Simulation summary

a free-standing (100) film of 8 cation layers cut from tetragonal (P42/nmc) Hf0.5Zr0.5O2, indexed on a 3.6 × 3.6 × 5.2 Å cell, Hf and Zr in alternate planes, with 4 H2O taken up on each face per 37 Å² cell
functional: one-shot HSE06 on r²SCAN+rVV10 orbitals and geometries
remark: not checked against measurements; the bare film is only metastable; it may have no barrier to the lower form; some molecules are loosely bound and turn easily; sensitive to the arrangement of H; only metastable
change in ionization potential relative to the bare film (from the bulk VBM, averaged over both surfaces): 0.14 eV